Computed values

Formula & Functional & Remark & Result \\
\hline
isolated Zn adatom at the A step of stepped Ag(111) (square microfacet) & r²SCAN+rVV10 & this method missed its lab check on barriers; a lower route may have been missed & barrier for descending the step by a hop, from its upper edge 0.181 eV \\
isolated Ru adatom at the A step of stepped Hf(0001) (square microfacet) & RPBE & the same calculation in r2SCAN+rVV10 missed its lab check on barriers; the program warned about an electronic state; the slab's magnetism may be an artefact & barrier for descending the step by a hop, from its upper edge 0.714 eV; Ehrlich-Schwoebel barrier by a hop (descent saddle less terrace saddle) 0.222 eV \\